DFT results

orthorhombic ZrTi₂Sn (Cmcm) / r2SCAN / shear modulus 58.1 GPa / Young's modulus 149 GPa / Poisson ratio 0.28 / density 6.31 g/cm³ / hydrostatic bulk modulus 114 GPa / universal anisotropy index 1.4
orthorhombic Ti₅NbIr₆ (Immm) / r2SCAN / shear modulus 99.1 GPa / Young's modulus 263 GPa / Poisson ratio 0.32 / density 13.7 g/cm³ / hydrostatic bulk modulus 250 GPa / universal anisotropy index 0.08
monoclinic C₈H₈B₂F₄ (P2₁/c) / r²SCAN+rVV10 / shear modulus 5.2 GPa / Young's modulus 13.7 GPa / Poisson ratio 0.33 / density 1.64 g/cm³ / hydrostatic bulk modulus 13.4 GPa / universal anisotropy index 2.9
tetragonal Ca₁₂Al₁₄O₃₃ (I-4) / r2SCAN / shear modulus 53.8 GPa / Young's modulus 138 GPa / Poisson ratio 0.28 / density 2.69 g/cm³ / hydrostatic bulk modulus 105 GPa / universal anisotropy index 0.03 [expt.: Ca12Al14O33 (mayenite, I-43d): density = 2.68 g/cm³ (calculated from X-ray cell)]